Calculations on TiCr2Pt9 (P4/mmm, No. 123) with PBEsol yield a N(E) within ~0.4 eV of E_F of 0.866 states/eV per atom, a near-E_F spin polarization of 52.66 %, a polycrystalline shear modulus in the Voigt-Reuss-Hill approximation of 113.2 GPa, a Young's modulus E in the Hill approximation of 296.9 GPa, a second-order elastic constant C11 of 376.7 GPa and a second-order elastic constant C12 of 207.7 GPa.
With r²SCAN+D3(BJ), we obtain for C12H12N2Te2 (P-1, No. 2) (-1.2% [001] uniaxial strain) a longest H bond length in the first coordination shell of 1.094 Å.